Computed values

gas-phase dissociative electron attachment e⁻ + Hf(MeCp)(NMe2) → Hf(MeCp) + NMe2⁻ by r2SCAN-D4//ωB97X-D3(BJ) (remark: not checked against measurements; a ground state's spin is unsure) => thermochemical threshold energy at 0 K 3.34 eV
OH⁻ formation from gaseous Os(OH)2 by electron-induced ion-pair dissociation, leaving Os(OH)⁺ by r2SCAN-D4//ωB97X-D3(BJ) (remark: not checked against measurements; a ground state's spin is unsure) => thermochemical threshold energy at 0 K 11.12 eV
gas-phase dissociative attachment (e + YCl2(SH) → SH⁻ + YCl2) by PBE0-D3(BJ)//ωB97X-D3(BJ) (remark: not checked against measurements) => thermochemical threshold energy at 0 K 1.79 eV
gas-phase dissociative ionization e⁻ + pyridine → C5H4N (SMILES [c]1ccncc1) + H⁺ + 2 e⁻ by PBE0-D3(BJ)//ωB97X-D3(BJ) => thermochemical threshold energy at 0 K 18.26 eV
the gas-phase ion-pair formation e⁻ + FeI(CO)4 → FeI(CO)3⁻ + CO⁺ + e⁻ by ωB97M-V//ωB97X-D3(BJ) (remark: not checked against measurements; the double hybrid and the other functionals disagree; a ground state's spin is unsure) => thermochemical threshold energy at 0 K 12.57 eV
gas-phase dissociative ionization e⁻ + RhMe3 → RhMe2 + CH3⁺ + 2 e⁻ by B2GP-PLYP-D3(BJ)//ωB97X-D3(BJ) (remark: not checked against measurements) => thermochemical threshold energy at 0 K 12.31 eV
EI fragmentation WF + e⁻ → F⁺ + W + 2e⁻ in the gas phase by PBE0-D3(BJ)//ωB97X-D3(BJ) (remark: not checked against measurements; a ground state's spin is unsure) => thermochemical threshold energy at 0 K 22.68 eV
gas-phase dissociative ionization e⁻ + HfCpF2 → HfCpF + F⁺ + 2 e⁻ by B2GP-PLYP-D3(BJ)//ωB97X-D3(BJ) (remark: not checked against measurements) => thermochemical threshold energy at 0 K 24.16 eV
the gas-phase dissociative ionization e⁻ + ZrCl2(OH)2 → ZrCl2(OH) + OH⁺ + 2 e⁻ by r2SCAN-D4//ωB97X-D3(BJ) (remark: not checked against measurements) => thermochemical threshold energy at 0 K 18.28 eV
gas-phase dissociative electron attachment e⁻ + Rh(allyl)(CO)3 → Rh(CO)3⁻ + allyl by ωB97M-V//ωB97X-D3(BJ) (remark: not checked against measurements) => thermochemical threshold energy at 0 K 0.15 eV
the gas-phase dissociative ionization e⁻ + Htfac → CF3C(OH)CHC(O)CH2 + H⁺ + 2 e⁻, parent molecule: trifluoroacetylacetone (enol) by r2SCAN-D4//ωB97X-D3(BJ) => thermochemical threshold energy at 0 K 17.45 eV
Br⁻ production by DEA to gas-phase CoOBr2 with CoOBr as the neutral fragment by B2GP-PLYP-D3(BJ)//ωB97X-D3(BJ) (remark: not checked against measurements; the double hybrid and the other functionals disagree) => thermochemical threshold energy at 0 K -2.89 eV
the gas-phase dissociative ionization e⁻ + PbF2 → PbF⁺ + F + 2 e⁻ by PBE0-D3(BJ)//ωB97X-D3(BJ) (remark: not checked against measurements) => thermochemical threshold energy at 0 K 11.89 eV
e + RuO2Cl2 → O + RuOCl2+ + 2e (dissociative ionization, gas phase) by B2GP-PLYP-D3(BJ)//ωB97X-D3(BJ) (remark: not checked against measurements; spin-contaminated) => thermochemical threshold energy at 0 K 14.12 eV
gas-phase dissociative electron attachment e⁻ + SiPhCl2 → SiPhCl + Cl⁻ by PBE0-D3(BJ)//ωB97X-D3(BJ) (remark: not checked against measurements) => thermochemical threshold energy at 0 K -0.11 eV
electron-impact fragmentation of SiCl2Br gas into the cation SiClBr⁺ and the atomic anion Cl⁻ by B2GP-PLYP-D3(BJ)//ωB97X-D3(BJ) (remark: not checked against measurements) => thermochemical threshold energy at 0 K 8.65 eV
the gas-phase ion-pair formation e⁻ + AlCl2(OCH2CF3) → AlCl(OCH2CF3)⁺ (rearranged) + Cl⁻ + e⁻ by r2SCAN-D4//ωB97X-D3(BJ) (remark: not checked against measurements) => thermochemical threshold energy at 0 K 8.12 eV
electron-impact fragmentation of CF2ClCF2Cl gas into the cation CF2ClCFCl⁺ and the atomic anion F⁻, parent molecule: 1,2-dichlorotetrafluoroethane by CCSD(T)//ωB97X-D3(BJ) (remark: not checked against measurements) => thermochemical threshold energy at 0 K 10.32 eV
Cl⁻ production by DEA to gas-phase SnOCl2 with SnOCl as the neutral fragment by ωB97M-V//ωB97X-D3(BJ) (remark: not checked against measurements) => thermochemical threshold energy at 0 K -0.86 eV
the gas-phase dissociative electron attachment e⁻ + Se(SH)2 → Se(SH)⁻ + SH by r2SCAN-D4//ωB97X-D3(BJ) (remark: not checked against measurements) => thermochemical threshold energy at 0 K 0.28 eV
reaction InF2(NH2)(g) + e⁻ → InF2⁻(g) + NH2⁺(g) + e⁻ by ωB97M-V//ωB97X-D3(BJ) (remark: not checked against measurements) => thermochemical threshold energy at 0 K 10.85 eV
gas-phase dissociative electron attachment e⁻ + SiMe2F2 → SiMe2F + F⁻ by ωB97M-V//ωB97X-D3(BJ) (remark: not checked against measurements) => thermochemical threshold energy at 0 K 3.72 eV
gas-phase dissociative electron attachment e⁻ + SiCl3(NEtMe) → SiCl2(NEtMe) + Cl⁻ by PBE0-D3(BJ)//ωB97X-D3(BJ) (remark: not checked against measurements) => thermochemical threshold energy at 0 K 1.09 eV
gas-phase dissociative electron attachment e⁻ + SiH2(OMe2) → SiH(OMe2) + H⁻ by PBE0-D3(BJ)//ωB97X-D3(BJ) (remark: not checked against measurements) => thermochemical threshold energy at 0 K 2.57 eV
gas-phase dissociative ionization e⁻ + Hf(NMe2)3(OiPr) → Hf(NMe2)3 + OiPr⁺ (rearranged) + 2 e⁻ by ωB97M-V//ωB97X-D3(BJ) (remark: not checked against measurements) => thermochemical threshold energy at 0 K 10.98 eV
the gas-phase ion-pair formation e⁻ + HNMe2 → CH2NHMe⁺ + H⁻ + e⁻, parent molecule: dimethylamine by B2GP-PLYP-D3(BJ)//ωB97X-D3(BJ) (remark: not checked against measurements) => thermochemical threshold energy at 0 K 9.09 eV
gas-phase dissociative electron attachment e⁻ + W(tBu)F5 → W(tBu)F4 + F⁻ by PBE0-D3(BJ)//ωB97X-D3(BJ) (remark: not checked against measurements) => thermochemical threshold energy at 0 K 0.94 eV
gas-phase dissociative ionization e⁻ + Cu(NMe2) → Cu⁺ + NMe2 + 2 e⁻ by CCSD(T)//ωB97X-D3(BJ) (remark: not checked against measurements) => thermochemical threshold energy at 0 K 9.84 eV
gas-phase dissociative electron attachment e⁻ + InCl2(OMe) → InCl(OMe)⁻ + Cl by B2GP-PLYP-D3(BJ)//ωB97X-D3(BJ) (remark: not checked against measurements) => thermochemical threshold energy at 0 K 0.65 eV
gas-phase dissociative ionization e⁻ + SiH3Et → SiH3 + C2H5⁺ + 2 e⁻ by CCSD(T)//ωB97X-D3(BJ) (remark: not checked against measurements) => thermochemical threshold energy at 0 K 11.66 eV
dissociative electron attachment to gas-phase NiI(NH2) producing NiI⁻ and NH2 by ωB97M-V//ωB97X-D3(BJ) (remark: not checked against measurements; a ground state's spin is unsure) => thermochemical threshold energy at 0 K 1.43 eV
gas-phase ion-pair formation e⁻ + SiMe3(NEt2) → SiMe3⁻ + NEt2⁺ (rearranged) + e⁻ by B2GP-PLYP-D3(BJ)//ωB97X-D3(BJ) (remark: not checked against measurements) => thermochemical threshold energy at 0 K 8.32 eV